crystal, symmetry, case, method, remark, result
molybdenum, Im3̄m, "Na diffusing by the vacancy mechanism, on Mo's site, paired with a vacancy of Mo", r²SCAN, -, Bader charge of Na (in the lowest state) 0.71 e; magnetic moment of Na (in the lowest state) 0.0 μB; relaxation volume (in the lowest state) -3.7 Å³; shortest Na-Mo distance (in the lowest state) 2.73 Å
OH-terminated amorphous HfO₂ (6.7 OH nm⁻²), -, "reaction [C5H7O2]* + HfCl4 → Cl* + [C5H7O2]HfCl3* at a full inhibitor layer of acetylacetone (enol) (bound by Hacac + OH* → C5H7O2* + H2O; 3.3 per nm²), 1.19 nm² cell", r²SCAN+rVV10, not checked against measurements; in the adsorbed product the ligand only bridges to the surface; one patch of a glass that a learned potential made, reaction energy (from the separated reactants to the adsorbed products) -1.84 eV
amorphous Ga-Zn-O with Ga:Zn = 2:1, -, "O atom (bonded to 2 Ga and 1 Zn at 1.83 to 1.93 Å), defect-free, quenched sample 2", HSE06 on r²SCAN geometries, such values missed their lab check; a learned potential made the glass, quadrupole coupling C_Q of ¹⁷O 4.70 MHz
amorphous TiO2 with 4.1 OH per nm², -, "reaction [C4H9S]* + Ru(EtCp)2 → EtCp* + [C4H9S]Ru(EtCp) (Ru(EtCp)2 = bis(ethylcyclopentadienyl)ruthenium) at a full inhibitor layer of butanethiol (bound by BuSH + OH* → C4H9S* + H2O; 2.7 per nm²), less one molecule per cell,, 1.46 nm² cell", HSE06-D3(BJ)//r²SCAN+rVV10, not checked against measurements; one patch of a glass that a learned potential made, reaction energy (from the separated reactants to the separated products) 1.69 eV
Ti(OH)₄(H₂O)₂ + C₉H₇NO = Ti(C₉H₆NO)(OH)₃(H₂O) + 2 H₂O (aqueous), -, "ligand, in any protonation state: 8-hydroxyquinolinate", PBE0-D3(BJ)/SMD//B3LYP-D4 with no outer waters, "not checked against measurements, and ωB97M-V/SMD's mean absolute error on binding constants is 8.1 log units", log10 of the equilibrium constant at 25 °C 9.9
first intermediate in the aqueous cleavage of the In-O bond of [In(OH)3-OSi(OH)3]⁻ (a cluster model of a silicate of In) by F⁻, -, "3 further explicit waters, etchant at 1 mol/L, a path on which the metal first binds the new group; at this point: with the bond whole and a new group other than water on the metal", B3LYP-D4/C-PCM, continuum solvation is poor at so high a charge, In-O distance (bond to the leaving group) 2.139 Å; In-F distance (new bond) 2.154 Å; angle between the new bond and the bond to the leaving group 92 degrees
intralayer Mo interstitial in freestanding monolayer 2H-MoS₂ under 4% biaxial tensile strain, -, -, rev-vdW-DF2, not checked against measurements, formation energy when neutral (from bcc Mo) 2.83 eV; formation energy when neutral (Mo-rich) 2.83 eV; formation energy when neutral (S-rich) 5.37 eV
the gas-phase dissociative electron attachment e⁻ + IrCl(NH2) → IrCl⁻ + NH2, -, -, r²SCAN-D4//ωB97X-D3(BJ), not checked against measurements; a ground state's spin is unsure, thermochemical threshold energy at 0 K 1.64 eV
pair of neutral S and K atoms in vacuum, -, "lowest electronic state found, relative to the separate atoms", scalar-relativistic LDA, not checked against measurements, interaction energy (1.6 Å apart) 5.667 eV; interaction energy (1.8 Å apart) 1.244 eV; interaction energy (2 Å apart) -1.110 eV; interaction energy (2.2 Å apart) -2.276 eV
NbCoSi, Pnma, "r2SCAN structure, axes b < a < c", r²SCAN + SOC, -, ballistic conductance per area (across the (001) plane) 0.155 ×10¹⁵ S/m²; ballistic conductance per area (across the (100) plane) 0.134 ×10¹⁵ S/m²; ballistic conductance per area (across the (010) plane) 0.190 ×10¹⁵ S/m²; ballistic conductance per area (across the (110) plane) 0.174 ×10¹⁵ S/m²; ballistic conductance per area (across the (101) plane) 0.146 ×10¹⁵ S/m²; ballistic conductance per area (across the (011) plane) 0.185 ×10¹⁵ S/m²
low-density non-crystalline InGaZnO₄ (mass density 5.24 g/cm³), -, "Zn atom (bonded to 4 O; 2.89 Å from the defect) at an O vacancy holding two H (charge 0; as two H on metals; the missing O was bonded to 2 Ga and 1 Zn; nearest metals Ga at 1.7 Å, Ga at 1.9 Å, Zn at 3.4 Å, In at 3.9 Å and Ga at 4.1 Å)", r²SCAN, not checked against measurements; a learned potential made the glass; with the core hole its sign may differ, initial-state Zn 1s binding-energy shift (relative to its element's mean in the defect-free film) 0.31 eV; initial-state Zn 1s binding-energy shift (relative to the same atom without the defect) 0.13 eV
substitutional zinc on an titanium site in a-Ti₄₂C₁₇N₄₁, -, mean over sites, RPBE on r²SCAN geometries, not checked against measurements; a learned potential made the glass; some hops end in hardly any well; other atoms move most in some hops; sites were chosen for an easy hop of the host's atom, barrier to hop into a neighbouring Ti vacancy 0.36 eV
S in place of one Si atom in the top plane of the Si-terminated MnP-type RhSi(011) surface, -, axes b < a < c, RPBE on rescaled rev-vdW-DF2 geometries, the same calculation in rev-vdW-DF2 missed its lab check on pure metals, "substitution energy (S taken from gaseous H2S minus H2, Si returned to solid Si) 0.27 eV"
w-aluminum nitride, -, "P incorporated on the Al sublattice (PAl), charge -3, spin 1/2, about C1 symmetry", PBEsol on HSE06 geometries, this charge is never the stable one, net spin on all the Al atoms 0.16 electrons; net spin on all the N atoms 0.37 electrons; net spin on all the P atoms 0.47 electrons
amorphous SiO2 with 4.1 OH per nm², -, "reaction Ru(chd)(CO)3 → Ru(chd)(CO)2* + CO (Ru(chd)(CO)3 = tricarbonyl(1,3-cyclohexadiene)ruthenium) at a full inhibitor layer of trimethoxy(propyl)silane (bound by Si(nPr)(OMe)3 + H* → SiC5H13O2* + CH4O; 2.8 per nm²), 1.45 nm² cell, gas at 10 Pa", transition-state theory on rev-vdW-DF2//r²SCAN+rVV10, "not checked against measurements; from a constrained structure, not a true saddle; one patch of a glass that a learned potential made; the slab has a lower form; with estimated vibrations", log10 of the rate constant of the reaction from the adsorbed state in s⁻¹ (250 °C) -28.4
gas-phase reaction MoO2HF → MoO2 + HF, -, -, ωB97M(2)//ωB97M-V, not checked against measurements; the saddle lies below the separated products; the program warned about an electronic state; the products need a change of spin, activation enthalpy at 298 K (one step) 281.4 kJ/mol